Simulation summary

- βII-lithium orthovanadate: r²SCAN electron self-trapping energy 0.94 eV, electron polaron level below the CBM 1.97 eV, depth of the self-trapped electron level on V 1.97 eV